Computed values

r2SCAN+rVV10 run on pristine cobalt (0001) substrate, surface Co atom (bonded to H and 9 Co, and to S of the adsorbate; 0.2 Å above the adsorbate-free surface's top heavy atom) beside reacted MeSH (split into CH3S (on Co) and H (on Co)), θ = 1.19 nm⁻² (remark: other products may be lower) finished: bond length Co-H = 1.74 Å, shortest bond length Co-Co = 2.46 Å, longest bond length Co-Co = 2.52 Å, bond length Co-S (to the adsorbate) = 2.22 Å